Crystal & Space group & Case & Functional & γ$_{surf}$ [J m-2] \\
\hline
MoTiC$_{2}$ & P$\bar{6}$m2 & (11$\bar{2}$0) surface, 7.1 Å slab & SevenNet-0 (machine-learned potential) & 1.71 \\